Ga₂In₂AgLi₂NaS₈ in C2 was studied in PET-OMAD-S (machine-learned potential), where its E_f equals -0.83 eV/atom.
A sheet of Zr3VS8 in R-3m (2 layers) was studied in HSE06+D3(BJ), where its largest local magnetic moment (spin contribution) equals 1.050 μB.
Within r2SCAN+SOC, ordered Mg₀.₂Zn₀.₈S₀.₈Se₀.₂ in Imm2 (remark: doubtful: it includes the strain energy of another functional's geometry) is found to have an E_f of -1.09 eV/atom.
Aluminum at the titanium position in hexagonal titanium diboride (1 of 8 replaced) was studied in PBEsol+DMFT, where its highest long-lived on-site d-electron moment in the paramagnetic (PM) phase equals 0.061 μB and its largest instantaneous d-electron local moment equals 1.559 μB.
the Co₃RhMn₄(100) surface in I4/mmm (film 8.1 angstroms in thickness) was studied in PBEsol, where its work function Φ equals 4.76 eV.
A neutral W vacancy (next to 6 Se) in W3VS4Se4 in P3m1 (36-atom cell, from the pure elements) was studied in LDA (remark: doubtful: it includes the strain energy of another functional's geometry), where its formation energy equals 4.86 eV.
Within PBEsol, the CuNi₃Fe₂(110) surface in P4/mmm (film 10.5 angstroms in thickness) is found to have a magnetization M of 1.19 μB/atom.
Within PBEsol, boron at the germanium position in chalcopyrite ZGP in I4̄2d (1 of 8 replaced) is found to have a substitution energy E_sub of 0.75 eV.
In the lab, undoped BaTiO3 (tetragonal perovskite) shows a band gap of 3.2 eV (approximate value). Within r2SCAN+D3(BJ)-ATM, selenium at the oxygen position (site 1 of 2) in 6H-barium titanium oxide (1 of 18 replaced) is found to have a calculated largest E_g near the Fermi energy of 0.886 eV and a calculated HOMO-LUMO energy gap ΔE_HL of 0.886 eV.
Within DD-RSH-CAM, a neutral oxygen vacancy defect (site 4 of 6) in InZn₃ScO₆ in R3m (supercell of 33 atoms) is found to have a calculated HOMO-LUMO energy gap ΔE_HL of 1.841 eV.
Pd₆Sb₂P in P6̄2m was studied in PET-MAD-S 1.6 (machine-learned potential), where its E_f equals -0.45 eV/atom.
Within PBEsol, a neutral Pd vacancy (site 4 of 4) in V2Pd9Bi in P4/mmm (24-atom cell, from the pure elements) is found to have a formation energy of 1.33 eV.